Calculated properties

Task: estimate the HSE06 ΔSCF result for an As atom (bonded to 1 Ga at 2.41 Å, 1 Al at 2.56 Å and 1 In at 2.69 Å; 4.2 Å from the defect's centre; 0.6 Å into the In0.5Ga0.5As from the interface) at an As dangling bond (backed by one As, one Ga and one In) with S in place of the As (charge -2; 1.0 Å into the In0.5Ga0.5As from the interface) in a stack of Al2O3 film on the As-terminated In0.5Ga0.5As(001) substrate (remark: atoms' shifts narrowly missed their lab check; one small model of the interface; the alloy is an ordered stand-in; includes a wider rearrangement of the stack).
Answer: core-level As 3d binding-energy shift (relative to the same atom without the defect) -1.19 eV

Q: What does HSE06 ΔSCF on r²SCAN geometries give for Te on As's site next to a vacancy of Ga in CuAu-I ordered InGaAs2 in P-4m2 (In and Ga in alternate (001) planes (the real alloy is mostly random), charge -2, atom: As with 1 Ga at 2.43 Å and 2 In at 2.60 Å, 2.2 Å from the defect) (remark: such values missed their lab check; one k-point can split like atoms by about 0.3 eV)?
A: The core-level As 3d binding-energy shift (relative to the perfect crystal) is -1.01 eV.

Q: What does PBEsol ΔSCF on r²SCAN geometries give for a complex of substitutional arsenic and substitutional antimony in germanium-I (at the measured lattice, charge 0, atom: As with 5 Ge at 2.43 to 3.14 Å, part of the defect) (remark: such values missed their lab check; one k-point can split like atoms by about 0.3 eV; less sure, as charge may have moved towards the hole)?
A: The core-level As 3d binding-energy shift (relative to As on Ge's site at charge +1) is -1.09 eV.